{"formula": "amorphous InGaO_x (In/Ga = 1/5)", "case": "O atom (neighbours Ga at 1.80 Å (which has 4 O), Ga at 1.80 Å (4 O); 2.68 Å from the defect) at an O vacancy holding one H (charge -1; as H on metal; the missing O was bonded to 3 Ga; nearest metals Ga at 1.6 Å, In at 1.8 Å, Ga at 2.1 Å, Ga at 3.1 Å and Ga at 3.4 Å)", "xc": "LAK ΔSCF on r2SCAN geometries", "remark": "not checked against measurements; a learned potential made the glass; metals trap two of the electrons, and in HSE06 such forms are almost never as stable as charge +1; without the cell's charged background, about 0.2 eV higher per unit of positive charge", "O 1s core-level binding energy shift relative to the O average in the defect-free film [eV]": -0.88}
{"formula": "reaction 3 AlH3(N(CH3)3)(g) + Ni(CO)4(g) → NiAl3(s) + 3 N(CH3)3(g) + 4 CO(g) + 9/2 H2(g)", "xc": "ωB97M-V with measured sublimation enthalpies and rev-vdW-DF2's formation energy of the solid", "remark": "this method missed its lab check", "ΔH(298 K) of reaction [eV]": -0.38}
{"formula": "cassiterite (SnO2)", "case": "Al at the Sn position, charge -1", "xc": "r²SCAN", "Al off-centering distance d_off [Å]": 0.00}
{"formula": "free-standing (110) slab of monoclinic (P21/c) Hf0.5Zr0.5O2 with 8 cation layers", "case": "Hf and Zr in alternate planes, with 1 × (O replaced by NH) on each face per 38 Å² cell", "xc": "r2SCAN+rVV10", "remark": "not checked against measurements; sensitive to the arrangement of H", "interlayer spacing between cation layers 1 and 2 (numbered from the surface with the higher vacuum level) [Å]": 1.284, "interlayer spacing between cation layers 2 and 3 (numbered from the surface with the higher vacuum level) [Å]": 2.250, "interlayer spacing between cation layers 3 and 4 (numbered from the surface with the higher vacuum level) [Å]": 1.442, "interlayer spacing between cation layers 4 and 5 (numbered from the surface with the higher vacuum level) [Å]": 2.168, "interlayer spacing between cation layers 5 and 6 (numbered from the surface with the higher vacuum level) [Å]": 1.440, "interlayer spacing between cation layers 6 and 7 (numbered from the surface with the higher vacuum level) [Å]": 2.250}